{"compound": "F_i point defect near the interface of a-Al₂O₃ on a-InGaZn₄O₇", "system": "3.7 Å into the amorphous Al2O3 from interface 1, bonded to 1 Al at charge +1, bonded to 2 Al at charge -1", "method": "HISS", "remark": "one site in one model; a metastable level in HSE06; the same calculation in HSE06 missed its lab check", "transition level above valence band of amorphous InGaZn4O7 (0/-1) [eV]": 1.03}
{"compound": "Cl_i point defect near the interface of a-HfO₂ on a-InGaZn₄O₇", "system": "3.2 Å into the amorphous InGaZn4O7 from interface 2, bonded to 3 Hf + 1 In + 1 Zn at charge +3, bonded to 2 Zn at charge -1", "method": "TASK", "remark": "one site in one model; a metastable level in HSE06; the glass itself may hold the carrier; the same calculation in HSE06 missed its lab check", "transition level above valence band of amorphous InGaZn4O7 (0/-1) [eV]": 0.31}